With r2SCAN+rVV10, we obtain for a-Si0.84Ba0.06B0.05La0.05O1.33N0.37 (remark: a learned potential made the glass) a mean Born charge (B) of 2.26 e, a mean Born charge (Ba) of 2.64 e, a mean Born charge (La) of 3.78 e, a mean Born charge (N) of -2.08 e, a mean Born charge (O) of -1.78 e and a mean Born charge (Si) of 3.19 e.

Calculations on a-Zr0.64Al0.17Sr0.14La0.05O0.91N0.56 with r2SCAN+rVV10 (remark: a learned potential made the glass) yield a mean Born charge (Al) of 2.82 e, a mean Born charge (La) of 4.21 e, a mean Born charge (N) of -3.11 e, a mean Born charge (O) of -2.52 e, a mean Born charge (Sr) of 2.63 e and a mean Born charge (Zr) of 4.61 e.

With r2SCAN+rVV10, we obtain for a-Nb2O5-GeO2-ZrO2 (21.9 mol% GeO2 and 21.9 mol% ZrO2, balance Nb2O5) (remark: a learned potential made the glass) a mean Born charge (Ge) of 3.93 e, a mean Born charge (Nb) of 6.02 e, a mean Born charge (O) of -2.40 e and a mean Born charge (Zr) of 5.53 e.

With r2SCAN+rVV10, we obtain for a-Al2O3-HfO2-ZrO2-SiO2 (23.4 mol% HfO2, 23.4 mol% ZrO2 and 7.3 mol% SiO2, balance Al2O3) (remark: a learned potential made the glass) a mean Born charge (Al) of 2.92 e, a mean Born charge (Hf) of 4.67 e, a mean Born charge (O) of -2.07 e, a mean Born charge (Si) of 3.31 e and a mean Born charge (Zr) of 4.70 e.

Calculations on amorphous Si64Na27P9 oxide with r2SCAN+rVV10 (remark: a learned potential made the glass) yield a mean Born charge (Na) of 1.09 e, a mean Born charge (O) of -1.57 e, a mean Born charge (P) of 3.18 e and a mean Born charge (Si) of 3.13 e.

With r2SCAN+rVV10, we obtain for amorphous Al78Hf12Sr10 oxide (remark: a learned potential made the glass) a mean Born charge (Al) of 2.73 e, a mean Born charge (Hf) of 4.35 e, a mean Born charge (O) of -1.92 e and a mean Born charge (Sr) of 2.50 e.

With r2SCAN+rVV10, we obtain for a-SiO2-SrO-TiO2-Al2O3 (26.5 mol% SrO, 24.3 mol% TiO2 and 10.5 mol% Al2O3, balance SiO2) (remark: a learned potential made the glass) a mean Born charge (Al) of 2.79 e, a mean Born charge (O) of -1.87 e, a mean Born charge (Si) of 3.22 e, a mean Born charge (Sr) of 2.53 e and a mean Born charge (Ti) of 3.89 e.

Calculations on amorphous Hf73Si27 oxynitride with 48% N with r2SCAN+rVV10 (remark: a learned potential made the glass) yield a mean Born charge (Hf) of 4.82 e, a mean Born charge (N) of -3.02 e, a mean Born charge (O) of -2.50 e and a mean Born charge (Si) of 3.41 e.

With r2SCAN+rVV10, we obtain for amorphous Sn80Ga20 oxide (remark: a learned potential made the glass) a mean Born charge (Ga) of 3.15 e, a mean Born charge (O) of -2.07 e and a mean Born charge (Sn) of 4.13 e.

Calculations on a-La0.88Si0.12O1.17N0.26 with r2SCAN+rVV10 (remark: a learned potential made the glass) yield a mean Born charge (La) of 4.00 e, a mean Born charge (N) of -3.18 e, a mean Born charge (O) of -2.62 e and a mean Born charge (Si) of 3.08 e.

With r2SCAN+rVV10, we obtain for a-Se38Te27Ge24Sn11 (remark: a learned potential made the glass) a mean Born charge (Ge) of 2.34 e, a mean Born charge (Se) of -1.88 e, a mean Born charge (Sn) of 3.02 e and a mean Born charge (Te) of -0.64 e.

With r2SCAN+rVV10, we obtain for a-In2O3-ZnO-Al2O3 (21.4 mol% ZnO and 6.2 mol% Al2O3, balance In2O3) (remark: a learned potential made the glass) a mean Born charge (Al) of 2.83 e, a mean Born charge (In) of 3.23 e, a mean Born charge (O) of -2.13 e and a mean Born charge (Zn) of 2.17 e.